Simulation summary

(1 0 0)-oriented TlPaO$_{3}$ surface (space group Pm$\bar{3}$m) | r2SCAN meta-GGA (remark: may be polar) | specific surface energy 1.3 J/m²
MnIrSi (space group Pnma), (101) surface | r2SCAN meta-GGA | E$_{vac}$ − E$_{F}$ 4.3 eV
Ta2NbIr (space group Fm-3m) | r2SCAN meta-GGA | formation energy from the elements -0.4 eV per atom
NaPd3InSn (space group P3m1), neutral Pd vacancy, Pd-rich | r2SCAN meta-GGA | formation energy 1.3 eV